First-principles data

At the RPBE level, the (11-20) CoPdNi surface (space group P3m1) (3.9 Å film) shows a computed bandgap of 0.0 eV.